First-principles data

According to PET-OMat-S (machine-learned potential), monoclinic SnSi2C3 (Cm, monoclinic) (biaxially strained by -1.5% in the (001) plane) has a volume of 12 Å³ per atom. At the GGA-PBE level, monoclinic Hf3Zr2N5 (C2/m, monoclinic) shows a volume of 12 Å³ per atom. According to GGA-PBEsol, a two-dimensional crystal of ZrNBr (ε_biax = +2% in plane) has a hole mass (harmonic mean over directions) of 1.650 m_e, an energy relative to the unstrained cell of 9.367 meV/atom and a mean in-plane stress, positive in tension of 4.013 N/m. At the HSE level, a two-dimensional crystal of ScSbSeTe2 (uniaxially strained by -1% along a shortest lattice vector) (remark: doubtful) shows an electron affinity of 4.9 eV. At the r²SCAN level, monoclinic Sc2YGaSiO8 (Cm, monoclinic) (remark: doubtful: it includes the strain energy of another functional's geometry) shows an energy of formation of -3.1 eV per atom. According to optB88-vdW, CoFe (Cmmm) has an energy of formation of 0.0 eV per atom. At the GGA-PBEsol level, SnGe2C3 (Imm2) shows a volume of 13 Å³ per atom. According to HSE06@PBE, trigonal NaLiTa2O4 (P-3m1, trigonal) (+1.6% equibiaxial strain in (0001), other strain components zero) has a calculated smallest direct gap of 2.033 eV. According to GFN1-xTB (tight binding), luzonite-type Ga3InN4 has a bulk modulus of 93 GPa. At the r²SCAN level, trigonal Cd3MgZn2O6 (P31m, trigonal) (+1% strain applied along the [11-20] axis) shows a lowest optical phonon at the zone centre (negative if imaginary) of 71.82 cm⁻¹. At the GGA-PBEsol level, tetragonal Ba2ZrTiO6 (P4/mmm, tetragonal) (biaxially strained by -1.6% in the (100) plane) shows a volume of 13 Å³ per atom. At the SevenNet-l3i5 (machine-learned potential) level, AgNiAl (R3m) shows a shear modulus (Hill average) of 26.80 GPa, a Young's modulus (Hill average) of 74.90 GPa, an elastic constant C11 of 140.4 GPa, an elastic constant C12 of 105.7 GPa, an elastic constant C13 of 103.4 GPa and an elastic constant C33 of 201.7 GPa.